[r²SCAN] AlRu (space group No. 221), Cd diffusion via vacancies, on Ru's site, paired with a vacancy of Ru: QB(Cd, TS) from Bader charge analysis = -0.46 e, local magnetic moment on Cd in the transition state = 0 μ_B, relaxation volume ΔV_rel at the transition state = 8.9 Å³, shortest Cd–Al separation in the transition-state geometry = 2.71 Å, shortest Cd–Ru separation in the transition-state geometry = 2.88 Å
[r2SCAN+rVV10] one Cd atom on a free-standing 1H-WS2 sheet with a WS3 vacancy complex cut from the top side, three S neighbours of the missing W being absent, where it lands from above: electrons lost by Cd according to Bader charge analysis = 0.49 e, Hirshfeld atomic spin moment, Cd = 0.00 μ_B, net magnetic moment (spin) = 0.0 μ_B, shortest Cd–S distance d_min = 2.47 Å, shortest Cd–W distance d_min = 2.78 Å
[r²SCAN] TaN (space group No. 187), substitutional Cd on the N site (remark: a structure wasn't relaxed in its final electronic state): QTAIM atomic charge q(Cd) = -0.70 e, magnetic moment on the Cd atom = 0.33 μ_B, trace of the relaxation volume tensor = 19.1 Å³, closest Cd-Ta contact = 2.42 Å, closest Cd-N contact = 2.96 Å
[r²SCAN] TiN (space group Fm-3m), Cd migration by the vacancy mechanism, on Ti's site, paired with a vacancy of Ti: QB(Cd, TS) from Bader charge analysis = 1.11 e, local magnetic moment on Cd in the transition state = 0 μ_B, relaxation volume ΔV_rel at the transition state = 10.6 Å³, shortest Cd–N separation in the transition-state geometry = 2.18 Å